DFT results

According to r²SCAN, the (10-10) surface of Sr2CaO3 in P-3m1 (6.1 Å film) has an EA of 1.8 eV. According to sX-LDA, a (0001) film of AcAt3 (about 12 Å thick, with I for the outermost At) has an EA of 3.3 eV. At the LDA level, a sheet of WMoSSe3 in P21/m (1 layer) (remark: doubtful) shows an EA of 4.2 eV. According to r²SCAN, the (100) surface of CaMgSi2P4 in I-4 (15.8 Å film) has an EA of 4.6 eV.